First-principles data

HfO2 [Pca21], Ti on the Hf site neighboring a Hf-site vacancy (Ti_Hf–V_Hf); HSE06 hybrid DFT (remark: the host may rearrange around Ti_Hf–v_Hf(0); Ti_Hf–v_Hf can rearrange into a lower defect; v_Hf(0) can rearrange into a lower defect; the host may rearrange around v_Hf(0); v_Hf can rearrange into a lower defect); association energy for neutral defects (positive = bound): 0.51 eV